Simulation summary

PBEsol predicts that triclinic Ge₂HfSiN₄O₂ (P1) has a volume per atom of 14.7 Å3/atom.